{"compound": "La4Mg5Ca(110) surface", "space_group": "P4/mmm", "system": "11.1 Å film", "method": "r2SCAN meta-GGA", "vacuum work function [eV]": 3.06}